Within HSE06+D3, BiGa2Se4 (space group P4/nnc) is found to have a calculated min. direct gap of 2.83 eV, a ρ of 6.21 g/cm3 and an energy relative to the most stable decomposition products of -19 meV/atom. P2S3 (space group P21/c) was studied in HSE06+D3, where its calculated min. direct gap equals 3.13 eV, its ρ equals 2.50 g/cm3 and its energy relative to the most stable decomposition products equals 18 meV/atom. Pb3SiO8 (space group P3221) was studied in HSE06, where its calculated min. direct gap equals 0.19 eV. Within HSE06, AgHg2GaSe4 (space group Cm) is found to have a calculated min. direct gap of 0.43 eV.